Ti₂Ag (I4/mmm), Na_Ti, 1 in 18; DFT-PBEsol; density of states within about 0.4 eV of the Fermi level 0.799 states/eV per atom
MgRh2In (Fm-3m), Ag substituting for Rh, 1 in 16; DFT-r2SCAN; density of states within about 0.4 eV of the Fermi level 0.284 states/eV per atom
Pd (Fm-3m); DFT-r2SCAN; density of states within about 0.4 eV of the Fermi level 1.758 states/eV per atom
CoIrAl₂O₈ (Immm); DFT (LDA); density of states within about 0.4 eV of the Fermi level 0.466 states/eV per atom; spin polarisation near the Fermi level -14.20 %; largest spin moment on one atom 0.401 μB
YTi₂Pd₉ (P4/mmm), Cu_Pd (site 4 of 4), 1 in 18; r2SCAN+rVV10; density of states within about 0.4 eV of the Fermi level 0.255 states/eV per atom
Ti₃Sn (I4/mmm), Mg_Ti (site 1 of 2), 1 in 27; DFT-PBEsol; density of states within about 0.4 eV of the Fermi level 1.173 states/eV per atom
Ta5Nb2C7 (R-3m), V substituting for Ta (site 2 of 3), 20% V; DFT-PBEsol; density of states within about 0.4 eV of the Fermi level 0.360 states/eV per atom
CrMo3C2N2 (P3m1), neutral N-on-C antisite (next to 6 Mo), 32-atom cell; DFT-PBEsol; density of states within about 0.4 eV of the Fermi level 0.386 states/eV per atom
Sc₂LiAl₂ (P4/mbm); DFT-HSE06; density of states within about 0.4 eV of the Fermi level 0.562 states/eV per atom
Zn₃GaO₄ (I4̄2m), Ga_Zn⁰ (site 2 of 2), 32-atom cell; SOGGA; density of states within about 0.4 eV of the Fermi level 0.125 states/eV per atom
Ti₄MnRh₃ (P4/mmm), Ir_Rh (next to 1 Mn, 5 Rh and 8 Ti), 1 in 12; r2SCAN+SOC (remark: doubtful: the cells may differ in a second way, such as a distortion that only some of them made, so their differences needn't come from the stated change); density of states within about 0.4 eV of the Fermi level 0.735 states/eV per atom
NiZnAs (F4̄3m), In_Zn, 1 in 8; DFT-PBEsol; density of states within about 0.4 eV of the Fermi level 0.385 states/eV per atom